First-principles data

- WVCN (R3m): r2SCAN density of states within about 0.2 eV of the Fermi level 0.417 states/eV per atom, mean Fermi velocity 4.691 10⁵ m/s, Drude plasma energy (mean over directions) 5.217 eV, Drude plasma energy (in the basal plane) 6.118 eV, Drude plasma energy (along c) 2.605 eV, resistivity times mean free path, ρλ (mean over directions) 9.344 10⁻¹⁶ Ω m²
- NbVHfN₃ (I4mm): r2SCAN (remark: not the ground state; doubtful) density of states within about 0.2 eV of the Fermi level 0.518 states/eV per atom
- CaF2-type Al₂Pt: revPBE density of states within about 0.2 eV of the Fermi level 0.400 states/eV per atom, mean Fermi velocity 9.885 10⁵ m/s, Drude plasma energy (mean over directions) 7.888 eV, resistivity times mean free path, ρλ (mean over directions) 8.371 10⁻¹⁶ Ω m²
- YRu2Si2 (I4/mmm): PBEsol density of states within about 0.2 eV of the Fermi level 0.507 states/eV per atom, Drude plasma energy (mean over directions) 4.706 eV, Drude plasma energy (in the basal plane) 4.195 eV, Drude plasma energy (along c) 5.590 eV, resistivity times mean free path, ρλ (mean over directions) 12.80 10⁻¹⁶ Ω m², resistivity times mean free path, ρλ (in the basal plane) 15.73 10⁻¹⁶ Ω m²
- rock-salt CdTe: LDA density of states within about 0.2 eV of the Fermi level 0.505 states/eV per atom, mean Fermi velocity 5.517 10⁵ m/s
- Os (P6₃/mmc): LDA density of states within about 0.2 eV of the Fermi level 0.584 states/eV per atom, mean Fermi velocity 7.987 10⁵ m/s
- gamma-CuTi-type AgTi, +3% biaxial strain in (001), no Poisson relaxation: PBEsol density of states within about 0.2 eV of the Fermi level 0.451 states/eV per atom, Drude plasma energy (mean over directions) 4.104 eV, Drude plasma energy (in the basal plane) 4.518 eV, Drude plasma energy (along c) 3.116 eV, resistivity times mean free path, ρλ (mean over directions) 19.47 10⁻¹⁶ Ω m², resistivity times mean free path, ρλ (in the basal plane) 17.01 10⁻¹⁶ Ω m²
- MoWB (P3m1), lattice parameters set to WMoC values: r2SCAN density of states within about 0.2 eV of the Fermi level 0.363 states/eV per atom, mean Fermi velocity 6.293 10⁵ m/s, Drude plasma energy (mean over directions) 5.720 eV, Drude plasma energy (in the basal plane) 5.189 eV, Drude plasma energy (along c) 6.657 eV, resistivity times mean free path, ρλ (mean over directions) 10.20 10⁻¹⁶ Ω m²
- ZrNi₂Si₂ (I4/mmm): r2SCAN density of states within about 0.2 eV of the Fermi level 0.536 states/eV per atom
- α-Sc: AM05 density of states within about 0.2 eV of the Fermi level 1.931 states/eV per atom, mean Fermi velocity 2.424 10⁵ m/s
- Pd₂LiGe (Fm-3m), lattice parameters set to LiPd₂Sn values: PBEsol density of states within about 0.2 eV of the Fermi level 0.508 states/eV per atom, mean Fermi velocity 6.413 10⁵ m/s
- Ag₂Lu (I4/mmm): PBE density of states within about 0.2 eV of the Fermi level 0.377 states/eV per atom, mean Fermi velocity 6.392 10⁵ m/s